Simulation summary

## Mo2S3Se [Pmc21], sheet, 4 layers
r2SCAN+D3(BJ) results
remark: doubtful
ionization potential: 5.90 eV

## (112̄0) Al1 As2 In2 N1 surface [P3m1], 7.9 Å film
HSEsol results
ionization potential: 5.51 eV

## Cl1 Co1 F1, 2D form
r2SCAN meta-GGA results
remark: doubtful: it relaxed to a cell whose proportions differ from the given one's by over 8%
ionization potential: 6.63 eV

## (010) Br5 Cl1 La4 surface [C2/m], 4.0 Å film
WC results
ionization potential: 2.44 eV

## (100) Ba1 Na2 Se4 Si1 surface [I4̄2m], 7.4 Å film
HSE06 hybrid DFT results
ionization potential: 6.44 eV

## Sr2CaP4 [Fdd2], (010) surface, 4.3 Å film
GGA-PBEsol results
ionization potential: 3.22 eV

## (010) Bi1 Ca1 Cu1 surface [Pnma], 11.5 Å film
HSE06 hybrid DFT results
ionization potential: 3.64 eV

## (001) Cs1 I2 Li1 surface [P4/nmm], 10.5 Å film
rev-vdW-DF2 results
ionization potential: 5.23 eV

## (100) wurtzite-derived Mg₂SbN₃ surface, 15.4 Å film
vdW-DF3-opt2 results
ionization potential: 5.15 eV

## Br1 Rh1 Te1, neutral V_Te in a sheet, 36-atom cell
HISS results
remark: doubtful: the k-mesh, or the interpolation on it, may be too coarse
ionization potential: 6.55 eV

## (100) Cd1 Sn2 Te3 surface [I4/mmm], 8.8 Å film
r2SCAN meta-GGA results
ionization potential: 4.70 eV

## (100) Ag1 F2 Na1 surface [C2/m], 5.4 Å film
DFT-LDA results
ionization potential: 6.19 eV

## (010) Al2 As2 In1 N1 surface [Cm], 5.6 Å film
MS-PBEl results
ionization potential: 5.04 eV

## B5P2AsSb2 [R3m], (11-20) surface, 3.4 Å film
r2SCAN meta-GGA results
ionization potential: 5.61 eV

## LiO2 [Pbca], (001) surface, 11.0 Å film
HSE06 hybrid DFT results
ionization potential: 5.99 eV

## (001) I1 O4 Rb1 surface [I4₁/a], 6.5 Å film
HSEsol results
ionization potential: 8.95 eV